Compound  Symmetry  System  lab value  Functional  Remark  Result
CsRbZn2As2  P-3m1  -  -  PET-OMat-S (machine-learned potential)  -  G_Hill 17.23 GPa; VRH Young's modulus 42.60 GPa; elastic stiffness coefficient c11 71.64 GPa; elastic stiffness coefficient c12 19.00 GPa; elastic stiffness coefficient c13 9.10 GPa; elastic stiffness coefficient c33 38.66 GPa
Al5Nb3  Cmmm, no. 65  -  -  SevenNet-0 (machine-learned potential)  doubtful: it relaxed to a cell whose proportions differ from the given one's by over 8%  G_Hill 20.63 GPa; VRH Young's modulus 59.08 GPa; Hill-averaged Poisson ratio 0.432; polycrystalline longitudinal elastic wave velocity v_l 5.768 km/s; shear sound speed (polycrystalline) 1.993 km/s; Debye temperature (elastic) 264.8 K
AuSr2As  Fm-3m, no. 225  -  -  DFT (PBEsol)  -  G_Hill 29.67 GPa; VRH Young's modulus 73.86 GPa; elastic stiffness coefficient c11 102.3 GPa; elastic stiffness coefficient c12 21.19 GPa; elastic stiffness coefficient c44 24.03 GPa
Bi2MnO6  P-31m, no. 162  -  -  PET-OMat-S (machine-learned potential)  not the ground state  G_Hill 42.03 GPa; VRH Young's modulus 109.0 GPa; elastic stiffness coefficient c11 191.9 GPa; elastic stiffness coefficient c12 99.11 GPa; elastic stiffness coefficient c13 49.83 GPa; elastic stiffness coefficient c33 97.66 GPa
InAlW2O8  Cm, no. 8  -  -  PET-OMat-S (machine-learned potential)  doubtful: it relaxed to a cell whose proportions differ from the given one's by over 8%  G_Hill 94.34 GPa; VRH Young's modulus 244.1 GPa; frequency of the highest optical mode at Γ in the computed cell 793.5 1/cm; alloy formation enthalpy from the C2/m parent compounds WAlO4 and WInO4 8.132 meV/atom; Hill-averaged Poisson ratio 0.294; polycrystalline longitudinal elastic wave velocity v_l 6.505 km/s
AlIn4P4As  I-4m2, no. 119  -  -  PET-OMAD-S (machine-learned potential)  -  G_Hill 30.53 GPa; VRH Young's modulus 79.30 GPa; elastic stiffness coefficient c11 114.2 GPa; elastic stiffness coefficient c12 30.31 GPa; elastic stiffness coefficient c13 52.47 GPa; elastic stiffness coefficient c33 91.64 GPa
MgSrBa2  F-43m, no. 216  -  -  MACE-MPA-0 (machine-learned potential)  -  G_Hill 3.20 GPa; VRH Young's modulus 8.70 GPa; elastic stiffness coefficient c11 11.55 GPa; elastic stiffness coefficient c12 9.98 GPa; elastic stiffness coefficient c44 7.32 GPa; Hill-averaged Poisson ratio 0.362
4H-SiC  -  at 2.5 GPa  SiC (4H, P63mc) at ambient pressure: C11 507 GPa (single crystal, Brillouin scattering); SiC (alpha, P63mc) at ambient pressure: shear modulus 192 GPa (293 K); SiC (hexagonal (4H, 6H), P63mc) at ambient pressure: C12 95 GPa (single crystal, one value given for both 4H and 6H), C13 56 GPa (single crystal, one value given for both 4H and 6H); SiC (mixed 4H and 6H, P63mc) at ambient pressure: Young's modulus 440 GPa (ceramic, 1 wt% C added, 0.22 wt% O in powder, mainly 6H)  DFT (PBEsol)  -  G_Hill 188.0 GPa; VRH Young's modulus 444.1 GPa; elastic stiffness coefficient c11 510.6 GPa; elastic stiffness coefficient c12 123.5 GPa; elastic stiffness coefficient c13 65.18 GPa
ZnHgMg2Se4  Pmm2, no. 25  -  -  PET-OMat-S (machine-learned potential)  -  G_Hill 17.46 GPa; VRH Young's modulus 46.48 GPa; frequency of the highest optical mode at Γ in the computed cell 275.5 1/cm; Hill-averaged Poisson ratio 0.331; polycrystalline longitudinal elastic wave velocity v_l 3.775 km/s; shear sound speed (polycrystalline) 1.896 km/s
AlIn4P3Sb2  Imm2, no. 44  -  -  PET-OMat-S (machine-learned potential)  -  G_Hill 26.18 GPa; VRH Young's modulus 67.06 GPa; Hill-averaged Poisson ratio 0.281; Vickers hardness (empirical model) 3.954 GPa; polycrystalline longitudinal elastic wave velocity v_l 4.262 km/s; shear sound speed (polycrystalline) 2.354 km/s
AgCu2PSe4  I-42m  -  -  PET-MAD-S 1.6 (machine-learned potential)  -  G_Hill 20.95 GPa; VRH Young's modulus 56.36 GPa; elastic stiffness coefficient c11 83.44 GPa; elastic stiffness coefficient c12 55.57 GPa; elastic stiffness coefficient c13 50.40 GPa; elastic stiffness coefficient c33 70.96 GPa
AuNb  Cmme, no. 67  -  -  PET-OMAD-S (machine-learned potential)  -  G_Hill 29.45 GPa; VRH Young's modulus 83.49 GPa; Hill-averaged Poisson ratio 0.417; polycrystalline longitudinal elastic wave velocity v_l 3.847 km/s; shear sound speed (polycrystalline) 1.449 km/s; Debye temperature (elastic) 189.8 K
Ga4InSbP4  Cm, no. 8  -  -  PET-MAD-S 1.6+D3(BJ) (machine-learned potential)  -  G_Hill 41.37 GPa; VRH Young's modulus 103.9 GPa; frequency of the highest optical mode at Γ in the computed cell 378.5 1/cm; alloy formation enthalpy from the Imm2 parent compounds InGa4Sb5 and InGa4P5 30.65 meV/atom; Hill-averaged Poisson ratio 0.256; Vickers hardness (empirical model) 6.246 GPa
Ag2ScSi2  I4/mmm, no. 139  -  -  SevenNet-l3i5 (machine-learned potential)  -  G_Hill 19.81 GPa; VRH Young's modulus 55.80 GPa; elastic stiffness coefficient c11 114.5 GPa; elastic stiffness coefficient c12 97.57 GPa; elastic stiffness coefficient c13 85.73 GPa; elastic stiffness coefficient c33 149.5 GPa
Sn4GeS4Se6  P3m1, no. 156  -  -  rVV10  -  G_Hill 16.90 GPa; VRH Young's modulus 43.86 GPa; elastic stiffness coefficient c11 97.17 GPa; elastic stiffness coefficient c12 33.93 GPa; elastic stiffness coefficient c13 20.22 GPa; elastic stiffness coefficient c33 33.28 GPa
SnInS3  P-31m, no. 162  -  -  rVV10  -  G_Hill 9.45 GPa; VRH Young's modulus 25.79 GPa; elastic stiffness coefficient c11 90.85 GPa; elastic stiffness coefficient c12 32.50 GPa; elastic stiffness coefficient c13 12.14 GPa; elastic stiffness coefficient c33 33.72 GPa
GaAl3As2Sb2  P3m1  -  -  DFT (PBEsol)  -  G_Hill 31.05 GPa; VRH Young's modulus 79.33 GPa; elastic stiffness coefficient c11 102.5 GPa; elastic stiffness coefficient c12 41.83 GPa; elastic stiffness coefficient c13 29.77 GPa; elastic stiffness coefficient c33 127.3 GPa
AlInN2  Pmn21  -  -  PET-OMAD-S (machine-learned potential)  -  G_Hill 82.71 GPa; VRH Young's modulus 211.8 GPa; Hill-averaged Poisson ratio 0.280; Vickers hardness (empirical model) 12.49 GPa; polycrystalline longitudinal elastic wave velocity v_l 6.997 km/s; shear sound speed (polycrystalline) 3.868 km/s
GaZnScCa  F-43m, no. 216  -  -  MACE-MPA-0 (machine-learned potential)  -  G_Hill 35.47 GPa; VRH Young's modulus 86.94 GPa; elastic stiffness coefficient c11 85.41 GPa; elastic stiffness coefficient c12 36.53 GPa; elastic stiffness coefficient c44 45.52 GPa; Hill-averaged Poisson ratio 0.226
PtSnO4  I41md, no. 109  -  -  SevenNet-l3i5 (machine-learned potential)  -  G_Hill 64.58 GPa; VRH Young's modulus 175.1 GPa; elastic stiffness coefficient c11 387.7 GPa; elastic stiffness coefficient c12 30.21 GPa; elastic stiffness coefficient c13 157.6 GPa; elastic stiffness coefficient c33 383.9 GPa
Al2ZnNiIr2Nb3  Amm2, no. 38  -  -  MACE-MPA-0 (machine-learned potential)  -  G_Hill 73.36 GPa; VRH Young's modulus 193.2 GPa; Hill-averaged Poisson ratio 0.317; polycrystalline longitudinal elastic wave velocity v_l 5.203 km/s; shear sound speed (polycrystalline) 2.693 km/s; Debye temperature (elastic) 361.2 K
Ag2MgTe2  P-3m1, no. 164  -  -  PET-OMAD-S (machine-learned potential)  -  G_Hill 19.73 GPa; VRH Young's modulus 52.79 GPa; elastic stiffness coefficient c11 74.75 GPa; elastic stiffness coefficient c12 46.74 GPa; elastic stiffness coefficient c13 39.13 GPa; elastic stiffness coefficient c33 88.43 GPa
Na2Li2SSe  P4mm  -  -  DFT (PBEsol)  -  G_Hill 22.82 GPa; VRH Young's modulus 56.09 GPa; elastic stiffness coefficient c11 72.95 GPa; elastic stiffness coefficient c12 7.22 GPa; elastic stiffness coefficient c13 22.21 GPa
SnSrBa  P4/nmm, no. 129  -  -  PET-OMat-S (machine-learned potential)  -  G_Hill 12.15 GPa; VRH Young's modulus 30.40 GPa; elastic stiffness coefficient c11 38.59 GPa; elastic stiffness coefficient c12 5.40 GPa; elastic stiffness coefficient c13 13.78 GPa; elastic stiffness coefficient c33 41.91 GPa